Simulation summary

AgSbN2F6 (P-1) by r²SCAN => magnetization M 0.0 μB per atom
double perovskite strontium aluminum niobate by HSE06 => magnetization M 0.0 μB per atom
CGe2V6 (P-3m1, no. 164) by r²SCAN => magnetization M 0.0 μB per atom
sodium lead lutetium fluoride (NaPbLuF6) (P-62c, no. 190) by PBE0 => magnetization M 0.0 μB per atom
Nd-Mg compound NdMg2 (Fd-3m, no. 227) by PBE (remark: 4f moments left out) => magnetization M 0.0 μB per atom
Co2I3Cl (C2) by r2SCAN+rVV10 => magnetization M 0.0 μB per atom
cerium rhodium arsenide (CeRhAs) (Pnma, no. 62) by r²SCAN => magnetization M 0.0 μB per atom
AsOSe2Y (C2/c, no. 15) by r²SCAN => magnetization M 0.0 μB per atom